Calculated properties

trigonal ZrSiC2 in P3m1, As at the C position (As(C)) (site 2 of 6), 1 in 24 by LDA (remark: doubtful) -> net spin moment of the cell 0.000 μB, largest spin moment on one atom 0.000 μB